Computed values

* adsorbate-free Cu(111) against model SiOCH (methylated a-SiO2, 2.8 Si-bound CH3 and 1.4 OH per square nanometre), initial uptake of triisobutylaluminium with no inhibitor, partial pressure of the precursor: 10 Pa: transition-state theory on rev-vdW-DF2//r²SCAN+rVV10 (no better than guessing on published processes) (remark: this method missed its lab check on sticking probabilities; first steps on ideal surfaces, not a film's selectivity; one patch of a glass that a learned potential made; the slab may have a lower form; this approach missed its lab check on selectivity; uptake on Cu(111) may be too high) log10[uptake rate on Cu(111) / uptake rate on SiOCH] at 150 °C 0.0, log10[uptake rate on Cu(111) / uptake rate on SiOCH] at 250 °C -0.5